r²SCAN run on monoclinic Pd₃NiGeSi₃ (Pm, No. 6) finished: mean Pd-site bond distance (CN = 10) = 2.661 Å
PBEsol run on TiTaRu2 (P4/mmm) finished: volume per atom = 14.8 Å³ per atom
optB88-vdW run on rhombohedral HfZr₄N₅ (R3̄m, No. 166) finished: formation enthalpy = -2.20 eV atom⁻¹
PBEsol run on tetragonal PtCu (P4mm, No. 99), -4.5% uniaxial strain along [100] finished: computed energy band gap = 0.00 eV
PBE run on orthorhombic Sc₂In₃AlN₆ (Fmmm, No. 69), Fmmm order with 50% unlike pairs finished: ΔE vs. Pmmm order = -6.022 meV per atom
r²SCAN run on HgZnSTe (R3m), at 2 GPa finished: volume per atom = 26.3 Å³ per atom
PBE run on AgO (P42/mmc), -1.6% biaxial strain in the (001) plane finished: minimum optical phonon frequency ω_min at the Γ point (imaginary modes negative) = 109.4 cm⁻¹
PBE run on rhombohedral Zn₅S₃Se₂ (R3m, No. 160) finished: hole effective mass (harmonic mean over directions) = 0.344 m0